Calculated properties

P-type carriers in SrAu2O4 (#88) was studied in HSE06 with spin–orbit coupling, where its maximum S²σ/τ at room temperature equals 12 ×10¹⁰ W/(m K² s), its maximum S²σ/τ at 600 K equals 20 ×10¹⁰ W/(m K² s) and its maximum S²σ/τ at 900 K equals 24 ×10¹⁰ W/(m K² s).
P-type carriers in RbLuSe2 (#166) was studied in r²SCAN with spin–orbit coupling, where its maximum S²σ/τ at room temperature equals 4.3 ×10¹⁰ W/(m K² s), its maximum S²σ/τ at 600 K equals 11 ×10¹⁰ W/(m K² s) and its maximum S²σ/τ at 900 K equals 20 ×10¹⁰ W/(m K² s).
N-type conduction in CdZnTeSe (#24) was studied in r²SCAN with spin–orbit coupling, where its maximum S²σ/τ at room temperature equals 1.3 ×10¹⁰ W/(m K² s), its maximum S²σ/τ at 600 K equals 3.4 ×10¹⁰ W/(m K² s) and its maximum S²σ/τ at 900 K equals 6.3 ×10¹⁰ W/(m K² s).
P-type carriers in KSn2Cl5 (#140) was studied in HSE06 with spin–orbit coupling, where its maximum S²σ/τ at room temperature equals 15 ×10¹⁰ W/(m K² s), its maximum S²σ/τ at 600 K equals 21 ×10¹⁰ W/(m K² s) and its maximum S²σ/τ at 900 K equals 22 ×10¹⁰ W/(m K² s).
Within hybrid DFT (HSE06), p-type carriers in NdSF (#129) is found to have a maximum S²σ/τ at room temperature of 18 ×10¹⁰ W/(m K² s), a maximum S²σ/τ at 600 K of 37 ×10¹⁰ W/(m K² s) and a maximum S²σ/τ at 900 K of 62 ×10¹⁰ W/(m K² s).
Within r²SCAN with spin–orbit coupling, p-type carriers in BaCaMgTe3 (#63) is found to have a maximum S²σ/τ at room temperature of 5.5 ×10¹⁰ W/(m K² s), a maximum S²σ/τ at 600 K of 16 ×10¹⁰ W/(m K² s) and a maximum S²σ/τ at 900 K of 25 ×10¹⁰ W/(m K² s).
Within r²SCAN with spin–orbit coupling, n-type conduction in In2GaAlTe4 (#5) (remark: The undoped crystal's own electrons and holes change the coefficient by 10 μV/K or more up to 10¹⁹ per cm³ at 600 K and up to 10¹⁹ at 900 K, and the second set's often at heavier doping and lower temperature too. Those values hang on the gap, and on giving electrons and holes the same relaxation time. r2SCAN usually makes a gap too narrow. HSE06 gives these bands a gap of 0.70 eV) is found to have a maximum S²σ/τ at room temperature of 38 ×10¹⁰ W/(m K² s), a maximum S²σ/τ at 600 K of 79 ×10¹⁰ W/(m K² s) and a maximum S²σ/τ at 900 K of 100 ×10¹⁰ W/(m K² s).
Within HSE06 with spin–orbit coupling, n-type conduction in AuSnAs (#5) is found to have a maximum S²σ/τ at room temperature of 21 ×10¹⁰ W/(m K² s), a maximum S²σ/τ at 600 K of 59 ×10¹⁰ W/(m K² s) and a maximum S²σ/τ at 900 K of 96 ×10¹⁰ W/(m K² s).